hexagonal AgF (P6_3/mmc), point defect Cd(Ag), sublattice concentration 1/18
functional: r2SCAN meta-GGA
a-axis lattice constant: 3.200 Å
length of lattice vector c: 6.466 Å
average distance from the impurity site to the 6 nearest atoms: 2.255 Å
change in cell volume per atom: 1.157 %

Nb3Zr3GeSi2 (P-62m)
functional: r²SCAN+rVV10
remark: doubtful: it includes the strain energy of another functional's geometry
E_f: -0.54 eV per atom

tetragonal GaNbO4 (I4_1md)
functional: HSE06 hybrid DFT
theoretical minimum direct band gap: 3.521 eV

rhombohedral LaCuO3 (R-3c), point defect Zr(Cu), sublattice concentration 1/8
functional: r2SCAN meta-GGA
a-axis lattice constant: 5.548 Å
length of lattice vector c: 13.33 Å
average distance from the impurity site to the 6 nearest atoms: 2.053 Å
change in cell volume per atom: 3.501 %

monoclinic MgPbSe2 (C2/m), (100) slab, thickness t = 4.0 Å
functional: HSE06 hybrid DFT
EA: 2.39 eV

cubic Au2Al (Fm-3m), (110) slab, thickness t = 4.2 Å
functional: HSE06 hybrid DFT
electron work function: 4.71 eV

rhombohedral SrPdF6 (R-3m), point defect O(F), sublattice concentration 1/24
functional: DFT (PBEsol)
a-axis lattice constant: 7.236 Å
length of lattice vector c: 6.895 Å
avg. dopant–NN distance: 1.843 Å
change in cell volume per atom: -0.092 %

Fe15GaGe4 (P4/mmm)
functional: HSE06 hybrid DFT
E_f: -0.12 eV per atom

orthorhombic SrSn2Se3 (Pmc2_1), (010) slab, thickness t = 11.0 Å
functional: DFT (PBEsol)
EA: 3.68 eV

rhombohedral GeSb2Te4 (R3m), point defect Ti(Sb) (site 1 of 2), sublattice concentration 1/8
functional: r2SCAN meta-GGA
M_tot per cell: 1 μ_B
largest local spin magnetic moment μ_spin: 1.021 μ_B

tetragonal La2Pd4AgSi3 (P-4m2), point defect Au(Pd) (site 2 of 3), sublattice concentration 1/16
functional: r2SCAN meta-GGA
energy of substitution: 0.56 eV

monoclinic Pt5Ge2 (C2/c), (100) slab, thickness t = 10.7 Å
functional: r2SCAN meta-GGA
surface energy per unit area: 1.11 J/m^2

monoclinic Ca2Pt2In3Sn (Cm), point defect Zn(In) (next to 5 Ca, 3 In, 3 Pt and 1 Sn), 16.7% Zn doping
functional: mBEEF
DOS within ~0.4 eV of E_F: 0.368 states/eV per atom

CaGa2O4 (Fd-3m), neutral Ca vacancy, 28-atom cell
functional: r2SCAN meta-GGA
M_tot per cell: 2 μ_B
largest local spin magnetic moment μ_spin: 0.478 μ_B

Ba5Mg (C2/m), (100) surface, 20.5 Å film
functional: SOGGA
DOS within ~0.2 eV of E_F: 1.656 states/eV per atom

monoclinic NbMo2Al12 (Cm)
functional: r2SCAN meta-GGA
DOS within ~0.4 eV of E_F: 0.390 states/eV per atom
enthalpy of mixing ΔH_mix from the Cm end members MoAl4 and NbAl4: 17.71 meV atom⁻¹